r2SCAN meta-GGA run on NiBe7C2 (space group I4/mmm) finished: bulk modulus = 185 GPa
r2SCAN+D4 run on IrTe₂I (space group Pca2₁) finished: theoretical density = 8.60 g/cm3
HSE06 hybrid DFT run on MgGe(BO3)2 (space group R-3) finished: calculated smallest direct gap = 6.75 eV
r2SCAN meta-GGA run on MgAl₃SiN₅ (space group P1) finished: magnetic moment per atom = 0.00 μB per atom